compound; case; theory; remark; coadsorption energy E_coads of both reactant molecules (negative = bound) [eV]
α-cristobalite SiO₂(101) with 4.9 × 10¹⁴ NH₂ cm⁻²; etch step (*O)3SiF + HF(g) + H2O(g) → (*O)2SiF2 + *OH + H2O(g) (HF breaking the Si-O back bond, with H2O as the proton's relay), 1.63 nm² slab model; HSE06-D3(BJ)//r²SCAN+rVV10; "not checked against measurements; a proton is already shared or passed in the adsorbed state; other bonds change too; the surface is metastable, as it has a lower form"; -1.19